Computed values

Formula; Symmetry; experimental value; Theory; Remark; Result
Zr6Hg2O; Fm-3m; -; r²SCAN; -; formation energy -0.73 eV per atom
B3Lu; Pmc2_1; -; r²SCAN; -; weight gain in the first step of magnesium uptake 23.4 %
cubic LaSn3(100) on top of cubic MgO(100); -; -; r2SCAN+rVV10; -; "minimum distance across the interface d_min 2.60 Å; interface dipole 1.02 eV"
interface of AgNbO3 with CaGe0.5Sn0.5O3 on SrTiO3(001); -; -; a dielectric-dependent hybrid with spin–orbit coupling; -; "hole barrier from AgNbO3 into CaGe0.5Sn0.5O3 1.43 eV; calculated band gap of AgNbO3 2.18 eV; calculated band gap of CaGe0.5Sn0.5O3 4.64 eV"
orthorhombic PbZrO3(001) with a tetragonal SnF4(001) overlayer; -; -; r2SCAN+rVV10 with HSE06 band edges; -; "hole barrier from SnF4 into PbZrO3 -4.52 eV; electron barrier from PbZrO3 into SnF4 -2.51 eV"
orthorhombic SrHfO3(010) on top of orthorhombic LaOS(201); -; -; r2SCAN+rVV10; -; "work of interfacial separation 1.37 J/m2; minimum distance across the interface d_min 2.02 Å; interface dipole -0.548 eV"
Zn5O4; P-4m2; -; r²SCAN; -; magnetization M 0.00 Bohr magnetons per atom
cubic CrN(100) with a cubic Ar(100) overlayer; -; -; r2SCAN+rVV10 with HSE06 band edges; -; "hole barrier from Ar into CrN -6.40 eV; electron barrier from CrN into Ar 2.40 eV"
Cmcm ScGe(001) on Cmcm YGe3(010), fit 4; -; -; r2SCAN+rVV10; -; minimum distance across the interface d_min 2.47 Å
Fd-3m MgAl2O4(100) on Fd-3m Si(100), fit 2; -; -; r2SCAN+rVV10 with HSE06 band edges; -; "hole barrier from MgAl2O4 into Si -4.32 eV; electron barrier from Si into MgAl2O4 1.84 eV"
cubic KBr(110) with a cubic BaO(100) overlayer; -; -; r2SCAN+rVV10 with HSE06 band edges; -; "hole barrier from BaO into KBr 1.87 eV; electron barrier from KBr into BaO -0.422 eV"
C2/c YNbO4(010) on C2/c LaNbO4(22-1); -; -; r2SCAN+rVV10; -; "work of interfacial separation 1.27 J/m2; minimum distance across the interface d_min 2.28 Å; interface dipole 0.210 eV"
BTa; Cmcm; band gap 0 eV (a metal, no gap); r²SCAN; -; calculated E_gap 0.00 eV
orthorhombic Y4C5(100) on top of cubic Li2S(110); -; -; r2SCAN+rVV10; -; "minimum distance across the interface d_min 2.19 Å; interface dipole 0.210 eV"
2D heterostructure ZnPS3/MoO3; -; -; HSE06 with r2SCAN's spin-orbit shift; unreliable, as it has next to no gap; "calculated band gap of MoO3 3.04 eV; calculated band gap of ZnPS3 3.43 eV"
PtTe2/single-layer GeSe; -; -; r2SCAN+rVV10 with HSE06 band edges; this method failed a lab check: a barrier's change between two contacts, against spectra; "barrier height ΦBn 1.08 eV; barrier height ΦBp 0.793 eV"
W(111)/single-layer MoTe2; -; -; r2SCAN+rVV10; -; "unrelaxed W_sep 1.67 J/m2; vertical distance between the monolayer and the surface 2.16 Å; contact work function 4.20 eV; shift of the vacuum level caused by the 2D overlayer 0.0359 eV"
Fm-3m RbF(100) on I-4 ZnIn2Se4(100); -; -; r2SCAN+rVV10 with HSE06 band edges; -; "hole barrier from RbF into ZnIn2Se4 -0.919 eV; electron barrier from ZnIn2Se4 into RbF 5.01 eV"
monoclinic Y2SiO5(20-1) with a tetragonal InGaSb2(100) [zincblende (110)] overlayer; -; -; r2SCAN+rVV10 with HSE06 band edges; -; "hole barrier from InGaSb2 into Y2SiO5 3.74 eV; electron barrier from Y2SiO5 into InGaSb2 -2.71 eV"
cubic CaS(100) on top of orthorhombic Au2O3(110); -; -; r2SCAN+rVV10; -; minimum distance across the interface d_min 2.29 Å
tetragonal Pd4Se(100) on top of rhombohedral InF3(0001), fit 2; -; -; r2SCAN+rVV10; -; "minimum distance across the interface d_min 2.08 Å; interface dipole -1.51 eV"
hexagonal Ru(10-10) on top of tetragonal Cs2HgO2(001); -; -; r2SCAN+rVV10; this method failed a lab check: work of separation; work of interfacial separation 1.13 J/m2
cubic Pt(110) on top of orthorhombic Ag2GeO3(001); -; -; r2SCAN+rVV10; -; "minimum distance across the interface d_min 2.00 Å; interface dipole -0.755 eV"
Fm-3m SrS(100) on P41212 SiO2(001); -; -; r2SCAN+rVV10; -; minimum distance across the interface d_min 2.09 Å